DFT results

| Crystal | Symmetry | System | Method | Result |
|---|---|---|---|---|
| zinc blende indium phosphide | - | boron–hydrogen defect pair (B_{In}–H_{i}), trigonal C_3v center, charge q = +1 | RPBE at r²SCAN's lattice | H-P bond distance at the defect in the 64-site cell with one k-point 1.426 Å; average distance between the defect B and its 3 neighbouring P atoms in a supercell of 64 lattice sites sampled at a single k-point 1.966 Å |
| zinc blende gallium phosphide | F-43m, #216 | vacancy–hydrogen defect pair (v_{Ga}–H_{i}), trigonal C_3v center, charge q = -2 | PBEsol at r²SCAN's lattice | H-P bond distance at the defect in the 64-site cell with one k-point 1.443 Å |